Simulation summary

DFT (r2SCAN) predicts that Hf6Mn3Ni2Ir (space group Immm) has a mean distance from Ni to its 8 nearest neighbours of 2.735 Å.

MACE-MPA-0 (machine-learned potential) predicts that barium lead strontium oxide (Ba2PbSrO4) (space group Cmmm, #65) has a volume of 20.0 Å³/atom.

PET-MAD-S 1.6 (machine-learned potential) gives ordered PbS0.25Se0.25Te0.5 (space group Pmm2, #25) a formation energy of -0.58 eV/atom.

DFT (LDA) predicts that PbBi2S4 (space group R-3m) has a hole mass (harmonic mean over directions) of 0.255 m_e, a shear modulus (Hill average) of 31.03 GPa, a Young's modulus (Hill average) of 77.14 GPa, an elastic constant C11 of 108.1 GPa and an elastic constant C12 of 31.03 GPa.

HSEsol gives InAl7N5P3 (space group Pm) a calculated band gap of 0.94 eV.

DFT (LDA) predicts that NaHf2N3 (space group P-3m1) has a calculated band gap of 1.83 eV.

hybrid DFT (HSE06) gives the Zr-Nb-Mo compound ZrNb2Mo3 (space group P4/mmm, #123) (at the lattice parameters of TiNb2Mo3) a calculated band gap of 0.00 eV.

MACE-MPA-0 (machine-learned potential) gives Ba5Sb2OSe (space group P4/mmm) a shear modulus (Hill average) of 18.69 GPa, a Young's modulus (Hill average) of 47.00 GPa, an elastic constant C11 of 61.54 GPa, an elastic constant C12 of 16.83 GPa, an elastic constant C13 of 17.48 GPa and an elastic constant C33 of 63.93 GPa.

hybrid DFT (HSE06) gives the Ta-Cr-Fe compound Ta2CrFe (space group Fm-3m, #225) a lowest optical phonon at the zone centre (negative if imaginary) of 174.0 cm⁻¹.

N12 predicts that rubidium lithium aluminum fluoride (Rb2LiAlF6) (space group Fm-3m, #225) has a volume of 13.0 Å³/atom.

DFT (r2SCAN) gives CSi3 (space group P-6m2, #187) ((0001) plane strained biaxially by +2.25%, remaining dimensions unchanged) a calculated band gap of 0.00 eV.

DFT-PBEsol predicts that the Li-Cu compound LiCu3 (space group Pmm2, #25) (at the lattice parameters of PdCu3) (remark: doubtful) has a mean Fermi velocity of 8.290 10⁵ m/s.